{"compound": "orthorhombic InZnNO", "space_group": "Pca2₁", "method": "HSE", "formation energy from the elements [eV/atom]": -0.70}